r2SCAN gives In7N3As3Sb (space group #44) a density of states within about 0.4 eV of the Fermi level of 0.127 states/eV per atom. r²SCAN-L predicts that Ru2CoPt4Cu (space group #123) ((001) plane strained biaxially by -1%) has a net magnetic moment of 0.55 μB/atom.